Compound & Space group & Method & Lattice parameter along the a axis [Å] & Length of lattice vector c [Å] & measured \\
\hline
rhombohedral LaAlO3 & R-3c & LAK & 5.406 & 13.217 & a = 3.793 Å (perovskite, pseudocubic perovskite cell) \\